First-principles data

DFT-LDA run on Zr2S3 (space group R-3, #148), (11-20) slab, 12.3 Å thick film finished: mean density of states in a window of roughly ±0.2 eV centred on E_F = 0.421 states/eV per atom
GGA-PBEsol run on InIr2Ti (space group P4/mmm, #123) finished: mean density of states in a window of roughly ±0.2 eV centred on E_F = 0.436 states/eV per atom, average electron speed at the Fermi level = 5.724 10⁵ m/s, isotropic shear modulus μ (Hill approximation) = 81.77 GPa, Young's modulus (Voigt–Reuss–Hill average) = 217.0 GPa, single-crystal elastic constant C11 = 353.9 GPa, single-crystal elastic constant C12 = 101.9 GPa
MS1 run on InPd2Sr (space group P63/mmc, #194), (10-10) slab, 11.9 Å thick film finished: mean density of states in a window of roughly ±0.2 eV centred on E_F = 0.454 states/eV per atom
r2SCAN-L run on SbSe2 (space group R-3m, #166), two-dimensional crystal, 2 monolayers finished: mean density of states in a window of roughly ±0.2 eV centred on E_F = 0.678 states/eV per atom
r²SCAN run on WNb2TaC4 (space group R3m, #160), (11-20) slab, 4.7 Å thick film finished: mean density of states in a window of roughly ±0.2 eV centred on E_F = 0.542 states/eV per atom
GGA-PBEsol run on Sn3La6O2 (space group I4/mmm, #139), (101) slab, 14.3 Å thick film finished: mean density of states in a window of roughly ±0.2 eV centred on E_F = 0.746 states/eV per atom
HISS run on InAuSc (space group P-6m2, #187), (11-20) slab, 9.3 Å thick film finished: mean density of states in a window of roughly ±0.2 eV centred on E_F = 0.611 states/eV per atom
mBEEF run on Ni2ZrSi2 (space group I4/mmm, #139), (100) slab, 11.2 Å thick film finished: mean density of states in a window of roughly ±0.2 eV centred on E_F = 0.701 states/eV per atom
r2SCAN+SOC run on AgPSe (space group Pnma, #62), (100) slab, 6.1 Å thick film finished: mean density of states in a window of roughly ±0.2 eV centred on E_F = 0.162 states/eV per atom
DFT-LDA run on delta-TiH2 (space group Fm-3m), (111) surface, 10.1 Å film (remark: doubtful: the average over energy may be far from the value at the Fermi level itself, and can even change the other way) finished: mean density of states in a window of roughly ±0.2 eV centred on E_F = 0.741 states/eV per atom
r²SCAN run on RhU2C2 (space group I4/mmm, #139), (001) slab, 6.2 Å thick film (remark: doubtful: the cell isn't fully relaxed) finished: mean density of states in a window of roughly ±0.2 eV centred on E_F = 1.330 states/eV per atom, spin polarization ratio near the Fermi energy = 88.53 %, max. atomic spin moment m_s = 1.626 μB
HSE run on TaNbWRu (space group F-43m), (110) surface, 4.5 Å film finished: mean density of states in a window of roughly ±0.2 eV centred on E_F = 0.766 states/eV per atom
HSE run on CoSe2 (space group P-3m1), sheet, 2 layers finished: mean density of states in a window of roughly ±0.2 eV centred on E_F = 0.340 states/eV per atom
GGA-PBEsol run on MoTa3 (space group P21/m, #11), (001) slab, 11.0 Å thick film finished: mean density of states in a window of roughly ±0.2 eV centred on E_F = 0.907 states/eV per atom
r²SCAN run on AuZn4Ga (space group P4/mmm) finished: mean density of states in a window of roughly ±0.2 eV centred on E_F = 0.219 states/eV per atom
DFT-LDA run on Na2TcI6 (space group R-3), sheet, 2 layers finished: mean density of states in a window of roughly ±0.2 eV centred on E_F = 1.096 states/eV per atom
SCAN+rVV10 run on MoTa2HfC3 (space group R3m, #160), (11-20) slab, 7.8 Å thick film finished: mean density of states in a window of roughly ±0.2 eV centred on E_F = 0.554 states/eV per atom
WC run on Ni7Fe5 (space group C2/m, #12), (100) slab, 10.5 Å thick film finished: mean density of states in a window of roughly ±0.2 eV centred on E_F = 0.939 states/eV per atom, spin polarization ratio near the Fermi energy = -60.77 %, max. atomic spin moment m_s = 3.107 μB
r²SCAN run on Pr2BiO2 (space group I4/mmm), (101) surface, 3.8 Å film finished: mean density of states in a window of roughly ±0.2 eV centred on E_F = 0.473 states/eV per atom, max. atomic spin moment m_s = 1.890 μB
GGA-PBEsol run on ordered Sn0.5Ge0.5 (space group P63mc, #186) finished: mean density of states in a window of roughly ±0.2 eV centred on E_F = 0.039 states/eV per atom
r²SCAN run on AlGaAu2Ba (space group I-4m2, #119), (100) slab, 6.7 Å thick film finished: mean density of states in a window of roughly ±0.2 eV centred on E_F = 0.474 states/eV per atom
r²SCAN run on PdMnYSi2, (100) thin film, thickness of about 8 Å, with substitution of the outermost Mn by Re finished: mean density of states in a window of roughly ±0.2 eV centred on E_F = 0.497 states/eV per atom, spin polarization ratio near the Fermi energy = 6.97 %, max. atomic spin moment m_s = 3.475 μB
r²SCAN run on Rh2Mo (space group Pnma, #62), (100) slab, 9.4 Å thick film finished: mean density of states in a window of roughly ±0.2 eV centred on E_F = 0.969 states/eV per atom
MS0 run on CaPtAl4 (space group Cmcm), (110) surface, 8.1 Å film finished: mean density of states in a window of roughly ±0.2 eV centred on E_F = 0.414 states/eV per atom
r2SCAN+rVV10 run on Sn2Ni2Sr2N (space group C2/m, #12), (010) slab, 10.4 Å thick film finished: mean density of states in a window of roughly ±0.2 eV centred on E_F = 0.470 states/eV per atom
GGA-PBEsol run on Sn4Bi2P (space group R-3m) finished: mean density of states in a window of roughly ±0.2 eV centred on E_F = 0.451 states/eV per atom, isotropic shear modulus μ (Hill approximation) = 21.33 GPa, Young's modulus (Voigt–Reuss–Hill average) = 55.92 GPa, single-crystal elastic constant C11 = 82.43 GPa, single-crystal elastic constant C12 = 37.27 GPa, single-crystal elastic constant C13 = 36.38 GPa
HSE run on Al3Ti2, (100) thin film, around 8 Å thick, {110} surface in the parent cubic setting, substitutional Ge on the outermost Al sites finished: mean density of states in a window of roughly ±0.2 eV centred on E_F = 0.461 states/eV per atom
r²SCAN run on Au2GeBi2 (space group P-1, #2), (100) slab, 7.9 Å thick film finished: mean density of states in a window of roughly ±0.2 eV centred on E_F = 0.343 states/eV per atom
HSE run on Al2Ag2Ba (space group P4/nmm, #129), (100) slab, 9.2 Å thick film finished: mean density of states in a window of roughly ±0.2 eV centred on E_F = 0.524 states/eV per atom
HSE run on Zr2TiNbN4 (space group P4mm), (110) surface, 8.9 Å film finished: mean density of states in a window of roughly ±0.2 eV centred on E_F = 0.265 states/eV per atom
GGA-PBEsol run on TaGe (space group P213, #198), (001) slab, 5.1 Å thick film finished: mean density of states in a window of roughly ±0.2 eV centred on E_F = 0.632 states/eV per atom
BEEF-vdW run on Ti4C2O (space group C2/m, #12), (001) slab, 13.9 Å thick film finished: mean density of states in a window of roughly ±0.2 eV centred on E_F = 0.605 states/eV per atom